DFT results

TM predicts that TeSeO4 in C2 (remark: doubtful: it includes the strain energy of another functional's geometry) has a relative energy E_rel (reference: Pmmn ordering) of -7.471 meV atom⁻¹.